First-principles data

Calculations on Co3RhPt2Al8 [Cm] with TM (remark: doubtful: it includes the strain energy of another functional's geometry) yield a formation energy referenced to the R-3m phases of Co2PtAl4 and Rh2PtAl4 of 4.724 meV atom⁻¹.
Calculations on CoRhPtAl4 [C2/m] with TM (remark: doubtful: it includes the strain energy of another functional's geometry) yield a formation energy referenced to the R-3m phases of Co2PtAl4 and Rh2PtAl4 of 6.494 meV atom⁻¹.